First-principles data

| compound | symmetry | functional | result |
|---|---|---|---|
| ZnRu3V2 | P4/mmm | SG4 | N(E) within ~0.4 eV of E_F 0.709 states/eV per atom |
| Y4Zr4PbSb3 | I4mm | DFT-PBEsol | average volume per atom 24.9 Å3/atom |